Simulation summary

We ran r²SCAN+rVV10 on Hf2VN4 (space group P63/mmc, hexagonal) and found that its heat of formation is -1.6 eV/atom.

We ran DFT-HSE06 on Ni8MnAlO8(BO3)2 (space group Pm, monoclinic) and found that its heat of formation is -1.9 eV/atom.

When MnSn(OH)6 (space group R-3, rhombohedral) is calculated with r²SCAN+rVV10, the heat of formation is -1.4 eV/atom.

We ran DFT-r2SCAN on AlNbN2 (space group P63/mmc, hexagonal) and found that its heat of formation is -1.4 eV/atom.

When PtZrIrS5 (space group P2/m, monoclinic) (NSP calculation) is calculated with r²SCAN+rVV10, the heat of formation is -0.9 eV/atom.

When PaRu3B (space group Pm-3m, cubic) is calculated with DFT-r2SCAN, the heat of formation is -0.6 eV/atom.

We ran DFT-r2SCAN on YIrB (space group Pbca, orthorhombic) and found that its heat of formation is -0.8 eV/atom.

When Co12Rh13H7 (space group R-3m, rhombohedral) is calculated with DFT-r2SCAN, the heat of formation is 0.1 eV/atom.